First-principles data

When Rh3TlPbS2 (R-3m) is calculated with r²SCAN+rVV10, the B0 is 106 GPa.